Simulation summary

crystal, space group, system, functional, remark, result
zinc oxide, -, Sn_Zn–In_Zn center, HSE06, shallow levels aren't counted, maximum stable charge 3 e; min. stable charge state 1 e
CuP2Se, Pbca, "Se vacancy, in the growth that favours it most", r2SCAN+rVV10 with HSE06 band edges, -, defect formation energy with E_F halfway between the VBM and CBM 1.47 eV
Ge5Te6(010) slab, C2/m, terminated by half a plane of GeTe2 over Ge, r2SCAN+rVV10, -, "surface relaxation Δz of the outer Ge atoms (relative to the slab center, outward positive) -0.58 angstrom; surface relaxation Δz of the outer Te atoms (relative to the slab center, outward positive) 0.52 angstrom"
BaAu2SnS4(010) slab, C2221, terminated by Ba over 2 S, r2SCAN+rVV10, -, surface formation energy 0.5 J m-2